Simulation summary

According to r²SCAN, La2NbIr4Ge3 [P-4m2] has a shear modulus of 52.2 GPa, a Young's modulus of 141 GPa, a Poisson ratio of 0.36, a density of 11.8 g/cm³, a hydrostatic bulk modulus of 163 GPa and a universal anisotropy index of 0.26.
At the r²SCAN level, BaYPt2Zn2 [P-3m1] shows a shear modulus of 18.3 GPa, a Young's modulus of 50.6 GPa, a Poisson ratio of 0.38, a density of 8.99 g/cm³, a hydrostatic bulk modulus of 69.1 GPa and a universal anisotropy index of 0.32.
According to r2SCAN+U, MnWO3F2 [Cmcm] has a shear modulus of 44.0 GPa, a Young's modulus of 115 GPa, a Poisson ratio of 0.30, a density of 5.80 g/cm³, a hydrostatic bulk modulus of 88.7 GPa and a universal anisotropy index of 1.6.
According to r2SCAN+rVV10, TaV₃Se₈ (tantalum vanadium selenide) [P6̄m2, hexagonal] has a shear modulus of 25.7 GPa, a Young's modulus of 64.3 GPa, a Poisson ratio of 0.25, a density of 6.37 g/cm³, a hydrostatic bulk modulus of 33.4 GPa and a universal anisotropy index of 4.1.
At the r²SCAN level, HfCoNiSn intermetallic [F4̄3m, cubic] shows a shear modulus of 72.9 GPa, a Young's modulus of 190 GPa, a Poisson ratio of 0.30, a density of 11.3 g/cm³, a hydrostatic bulk modulus of 160 GPa and a universal anisotropy index of 0.44.
At the r2SCAN+rVV10 level, BaAgTeCl [P4/nmm, tetragonal] shows a shear modulus of 14.1 GPa, a Young's modulus of 37.6 GPa, a Poisson ratio of 0.34, a density of 5.93 g/cm³, a hydrostatic bulk modulus of 38.4 GPa and a universal anisotropy index of 0.51.
According to r²SCAN, LaPt2O4 [I41/a] has a shear modulus of 39.7 GPa, a Young's modulus of 110 GPa, a Poisson ratio of 0.39, a density of 10.7 g/cm³, a hydrostatic bulk modulus of 156 GPa and a universal anisotropy index of 6.2.
According to r²SCAN, LaScZn₁₇ intermetallic [R3m, rhombohedral] has a shear modulus of 59.3 GPa, a Young's modulus of 147 GPa, a Poisson ratio of 0.24, a density of 7.26 g/cm³, a hydrostatic bulk modulus of 92.5 GPa and a universal anisotropy index of 0.03.
At the r2SCAN+rVV10 level, BaTeSe₃ [Pnma, orthorhombic] shows a shear modulus of 15.0 GPa, a Young's modulus of 38.4 GPa, a Poisson ratio of 0.28, a density of 5.33 g/cm³, a hydrostatic bulk modulus of 28.3 GPa and a universal anisotropy index of 0.83.
According to r2SCAN+rVV10, La5PtSe4 [I4/mmm] has a shear modulus of 34.5 GPa, a Young's modulus of 89.7 GPa, a Poisson ratio of 0.30, a density of 7.14 g/cm³, a hydrostatic bulk modulus of 75.6 GPa and a universal anisotropy index of 1.8.
According to r²SCAN, La4Mg [I4/mmm] has a shear modulus of 19.0 GPa, a Young's modulus of 46.2 GPa, a Poisson ratio of 0.22, a density of 5.38 g/cm³, a hydrostatic bulk modulus of 27.0 GPa and a universal anisotropy index of 1.5.
According to r²SCAN, Ti2TaSn [Cmcm] has a shear modulus of 64.3 GPa, a Young's modulus of 168 GPa, a Poisson ratio of 0.31, a density of 9.17 g/cm³, a hydrostatic bulk modulus of 144 GPa and a universal anisotropy index of 0.24.
According to r²SCAN, Dy₂HfS₅ (dysprosium hafnium sulfide) [Pnma, orthorhombic] has a shear modulus of 51.0 GPa, a Young's modulus of 129 GPa, a Poisson ratio of 0.27, a density of 6.84 g/cm³, a hydrostatic bulk modulus of 93.2 GPa and a universal anisotropy index of 0.09.
According to r²SCAN, Ca₂GaSi (calcium gallium silicide) [Amm2, orthorhombic] has a shear modulus of 39.0 GPa, a Young's modulus of 92.5 GPa, a Poisson ratio of 0.19, a density of 2.96 g/cm³, a hydrostatic bulk modulus of 48.9 GPa and a universal anisotropy index of 0.16.
At the r²SCAN level, Hf₃ZrZn₄ intermetallic [P4/mmm, tetragonal] shows a shear modulus of 55.3 GPa, a Young's modulus of 144 GPa, a Poisson ratio of 0.30, a density of 10.4 g/cm³, a hydrostatic bulk modulus of 123 GPa and a universal anisotropy index of 1.7.
According to r²SCAN, Hf₆PdSn₂ intermetallic [P6̄2m, hexagonal] has a shear modulus of 62.3 GPa, a Young's modulus of 161 GPa, a Poisson ratio of 0.29, a density of 12.3 g/cm³, a hydrostatic bulk modulus of 129 GPa and a universal anisotropy index of 0.72.